We ran r²SCAN on In7AlP8 (space group F-43m) and found that its theoretical Eg is 1.3 eV.
When In3Ga2Al2Sb7 (space group I-4m2) is calculated with PET-MAD-S 1.6+D3(BJ) (machine-learned potential), the lowest q = 0 optical phonon frequency ν_opt (minus sign if imaginary) is 31.50 cm-1, the isotropic average of the lattice thermal conductivity tensor at 300 K is 10.63 W/(m K), the lattice contribution to the thermal conductivity normal to the c axis at 300 K is 12.67 W/(m K) and the average κL at 300 K (isotopically pure) is 10.71 W/(m K).